crystal, symmetry, method, band gap pressure coefficient [meV/GPa], calculated slope of Eg versus the natural logarithm of volume [eV], calculated derivative of the smallest direct gap with respect to ln V [eV], "normalized volume derivative of the magnetic moment, (V/M)(dM/dV)", bulk modulus (K) [GPa]
rhombohedral RhY6O12, No. 148, r2SCAN, -11.7, 1.80, 1.91, 0.18, 154